First-principles data

Task: estimate the SevenNet-l3i5 (machine-learned potential) result for a neutral vacancy on the Nb sublattice (V_Nb) (site 5 of 5) in Nb₁₁Mo [C2/m] (Mo-rich limit, 36-atom supercell).
Answer: formation energy 2.68 eV

Q: What does DFT (LDA) give for neutral interstitial Pt (Ptᵢ) in Pt₅Se₈Te₂ [P-3m1] (45-atom supercell, elemental reference states) (remark: doubtful: it includes the strain energy of another functional's geometry)?
A: The formation energy is 0.86 eV.

Task: estimate the DFT-PBEsol result for neutral Ag on the Al site (Ag_Al) in LiAgAl₂Se₄ [I-42m] (40-atom supercell, elemental reference states).
Answer: formation energy 3.22 eV

Task: estimate the DFT-HSE06 result for neutral Al on the Sc site (Al_Sc) in L21 ScAu₂Al (32-atom supercell, elemental reference states) (remark: doubtful: it includes the strain energy of another functional's geometry).
Answer: formation energy 1.99 eV

Q: What does DFT-PBEsol give for neutral interstitial Cd (Cdᵢ) in Cd₂HgTe₃ [C2] (24-atom supercell, elemental reference states)?
A: The formation energy is 0.86 eV.

Q: What does PET-OMat-S (machine-learned potential) give for neutral Ba on the Bi site (Ba_Bi) in BaAu₃Bi₃ [P6₃/m] (28-atom supercell, elemental reference states)?
A: The formation energy is -1.42 eV.

Q: What does DFT-r2SCAN give for neutral Cu on the Mg site (Cu_Mg) in MgPtCu₄ [F-43m] (24-atom supercell, elemental reference states)?
A: The formation energy is 1.47 eV.

Q: What does DFT-HSE06 give for a neutral O vacancy (site 1 of 2) in Sr3MoO6 [R-3] (40-atom cell, from the pure elements)?
A: The formation energy is 4.72 eV.

Q: What does DFT-r2SCAN give for neutral Nb on the Ta site (Nb_Ta) (site 2 of 3) in Ta₆NbWC₈ [Immm] (32-atom supercell, elemental reference states) (remark: doubtful)?
A: The formation energy is 0.00 eV.

Q: What does optB86b-vdW give for neutral Zr on the Bi site (Zr_Bi) in Zr₆RuBi₂ [P31m] (27-atom supercell, elemental reference states) (remark: doubtful: it includes the strain energy of another functional's geometry)?
A: The formation energy is 1.80 eV.

Q: What does optB88-vdW give for neutral Ni on the Mo site (Ni_Mo) in MoNi₂Si₂ [P4/mbm] (30-atom supercell, elemental reference states) (remark: doubtful: it includes the strain energy of another functional's geometry)?
A: The formation energy is 0.27 eV.

Task: estimate the DFT-r2SCAN result for neutral Hf on the Pt site (Hf_Pt) (site 3 of 4) in Hf₂Pt₉Bi [P4/mmm] (24-atom supercell, elemental reference states).
Answer: formation energy 0.71 eV

Q: What does DFT-HSE06 give for a neutral vacancy on the Cu sublattice (V_Cu) in YCuSi [Pmmm] (24-atom supercell, elemental reference states) (remark: doubtful: it includes the strain energy of another functional's geometry)?
A: The formation energy is 1.38 eV.

Q: What does DFT-HSE06 give for neutral P on the Ge site (P_Ge) in a sheet of germanium phosphide (P-rich limit, 48-atom supercell) (remark: doubtful: it includes the strain energy of another functional's geometry)?
A: The formation energy is 1.36 eV.

Task: estimate the DFT-PBEsol result for neutral Li at an interstitial site (Liᵢ) in K₃CrO₈ [I-42m] (24-atom supercell, elemental reference states) (remark: doubtful: the cell isn't fully relaxed).
Answer: formation energy -0.41 eV

Task: estimate the vdW-DF-C09 result for a neutral vacancy on the Sn sublattice (V_Sn) in half-Heusler MgPtSn (24-atom supercell, elemental reference states) (remark: doubtful: it includes the strain energy of another functional's geometry).
Answer: formation energy 2.94 eV

Q: What does DFT-r2SCAN give for neutral Li at an interstitial site (Liᵢ) in hexagonal promethium(III) oxide (Pm-rich limit, 30-atom supercell)?
A: The formation energy is 1.97 eV.

Q: What does DFT (LDA) give for a neutral vacancy on the Si sublattice (V_Si) in E-phase TiNiSi (24-atom supercell, elemental reference states) (remark: doubtful: it includes the strain energy of another functional's geometry)?
A: The formation energy is 4.25 eV.

Q: What does DFT-r2SCAN give for a neutral vacancy on the Hf sublattice (V_Hf) (14-fold site) in Hf₆BGe₂ [P31m] (27-atom supercell, elemental reference states)?
A: The formation energy is 3.94 eV.

Q: What does DFT-PBEsol give for a neutral Ni-on-Pd antisite in MnFePdNi [Cm] (32-atom cell, from the pure elements)?
A: The formation energy is -0.20 eV.

Task: estimate the DFT-PBEsol result for a neutral Ti vacancy in Ba2TiMoO6 [Fm-3m] (40-atom cell, from the pure elements).
Answer: formation energy 5.44 eV

Q: What does DFT-PBEsol give for a neutral vacancy on the Ca sublattice (V_Ca) in CaLa₂Zn₃ [P4/mmm] (24-atom supercell, elemental reference states)?
A: The formation energy is 2.07 eV.

Task: estimate the DFT-r2SCAN result for a neutral vacancy on the Si sublattice (V_Si) in inverse perovskite Ba₃SiO (40-atom supercell, elemental reference states).
Answer: formation energy 2.52 eV

Task: estimate the DFT-PBEsol result for a neutral vacancy on the S sublattice (V_S) (site 2 of 5) in Cd₂Zn₃S₅ [Cm] (30-atom supercell, elemental reference states).
Answer: formation energy 3.33 eV